First-principles data

wurtzite Al0.75Sc0.25N with 8.33% Y on the cation sublattice, (0001) film at 0% biaxial strain, one quasi-random Al32Sc12Y4N48 cell, uniform polarization reversal through the layered hexagonal structure
functional: DFT (LDA)
remark: not checked against measurements
polarization reversal barrier: 228.8 meV per formula unit
ΔE between final and initial polarization states, E_final − E_initial, with dopants kept on their original sites: 13.7 meV per formula unit

interstitial N2 in amorphous In-Zn-O (In:Zn = 1:3), at a site beside a void where it rests at charge 0 as an N2 molecule, with N bonded to Zn at 2.50 Å, and N bonded to no metal, Fermi level at the conduction band minimum, against N2 gas
functional: HSE06 (relaxed in HSE06)
remark: a learned potential made the glass; not checked against measurements; without dispersion; one site in one model
E_f (q = 0): 1.43 eV

amorphous In-Ga-Zn oxide (In:Ga:Zn = 10:1:1), O atom (neighbours In at 2.10 Å (which has 5 O), In at 2.10 Å (5 O), In at 2.19 Å (6 O)), defect-free, quenched sample 2
functional: r²SCAN ΔSCF
remark: not checked against measurements; a learned potential made the glass
O 1s binding energy relative to the average for oxygen in the defect-free film: -0.26 eV

monoclinic zirconium dioxide, titanium-on-zirconium substitution (Ti_{Zr}), charge +1, spin 1/2, about C1 symmetry
functional: r²SCAN on HSE06 geometries
remark: a lower, rearranged state exists
sum of O atomic spin populations: 1.07 electrons
sum of Ti atomic spin populations: -0.03 electrons
sum of Zr atomic spin populations: -0.04 electrons

one rhenium atom on an unsupported, defect-free monolayer of 1T-HfSe2, where it lands
functional: r²SCAN+rVV10
net Bader charge of Re: 0.05 e
Re magnetic moment (Hirshfeld): 0.72 μB
total magnetic moment: 1 μB
shortest Re-Se distance: 2.39 Å
shortest Re-Hf distance: 2.80 Å

reaction [SiF5(OH)]²⁻ + HF ⇌ [SiF6]²⁻ + H2O in aqueous solution
functional: ωB97M-V/C-PCM//B3LYP-D4 with no outer waters
remark: not checked against measurements, and ωB97M-V/SMD's mean absolute error on binding constants is 8.1 log units
decadic logarithm of K_eq at 25 °C: 11.7

otherwise adsorbate-free AlN(10-10) surface, reaction NH2* → NH* + H* (decomposition of an adsorbed fragment; the group's H moves to a surface N atom that is three or more bonds from its site, and its N atom bonds to a surface Al atom that is two bonds from its site) at two bonded surface atoms (Al-NH2 and N-H), 1.23 nm² cell
functional: HSE06-D3(BJ)//r²SCAN+rVV10
remark: not checked against measurements; the initial surface has a lower form
Δ_rE: 0.50 eV

diamond-cubic Ge [Fd-3m], Li on Ge's site, charge -1, 2 unpaired electrons, no free-carrier scattering, 1e20 defects/cm³
functional: PBEsol (partly with r²SCAN force constants) + T-matrix and Boltzmann transport
remark: the same calculation in r2SCAN missed its lab check on dopants that give free carriers; leaves out scattering by the defect's spin or reorientation; rough, as its electronic state depends on the k-points; the host's gap nearly or wholly closes in this functional; rough, as an atom is too loosely held to be harmonic
average phonon-defect scattering rate at 0.5 THz due to the mass difference only: 0.011 ns⁻¹
average phonon-defect scattering rate at 1 THz due to the mass difference only: 0.18 ns⁻¹
average phonon-defect scattering rate at 1.5 THz due to the mass difference only: 1.2 ns⁻¹
average phonon-defect scattering rate at 2 THz due to the mass difference only: 6.5 ns⁻¹
average phonon-defect scattering rate at 3 THz due to the mass difference only: 34 ns⁻¹
average phonon-defect scattering rate at 4 THz due to the mass difference only: 9.8 ns⁻¹

c-C(CHCH3)CHCHCHCH/Ir(211)
functional: rev-vdW-DF2
shortest C–Ir bond length between adsorbate and surface: 2.11 Å
r_max(C–C), adsorbate-internal bonds: 1.51 Å

the reaction cyclo[CH(SiCl3)CHCHCHCH]* → (Cp)* + SiCl3* on Si-terminated C49-TiSi2(021) (axes a < c < b)
functional: harmonic transition-state theory on RPBE//rev-vdW-DF2
remark: a much lower path may exist; DFT didn't follow the whole path; the reactant is unbound in this method, so this means little
log₁₀ of the forward rate constant k_f (s⁻¹) at 200 °C: -2.7
log₁₀ of the forward rate constant k_f (s⁻¹) at 300 °C: 0.2
log₁₀ of the forward rate constant k_f (s⁻¹) at 400 °C: 2.2

H-terminated Si(001)-(2×1) under +3.0% in-plane strain, reaction Ge (second layer) + Si (top layer) → Ge (top layer) + Si (second layer) (direct exchange between the top two layers; the two bonded atoms swap places directly, with no adatom or vacancy to help), 2.51 nm² cell
functional: transition-state theory on HSE06-D3(BJ)//r²SCAN+rVV10 with a ωB97M-V cluster correction
remark: not checked against measurements
common logarithm of the reaction rate constant over the barrier (s⁻¹) at T = 400 °C: -15.1
common logarithm of the reaction rate constant over the barrier (s⁻¹) at T = 600 °C: -8.4
common logarithm of the reaction rate constant over the barrier (s⁻¹) at T = 800 °C: -4.1
common logarithm of the reaction rate constant over the barrier (s⁻¹) at T = 1000 °C: -1.2

Si(CH3)3/Cu(111)
functional: r²SCAN+rVV10//rev-vdW-DF2
remark: the same calculation in rev-vdW-DF2 missed its lab check
E_f [CH4(g)/SiH4(g)/H2(g) reference]: 0.03 eV